{"compound": "IrZrSi₃", "space_group": "I4mm, no. 107", "method": "r2SCAN+rVV10", "remark": "doubtful: it includes the strain energy of another functional's geometry", "formation energy [eV atom⁻¹]": -0.6}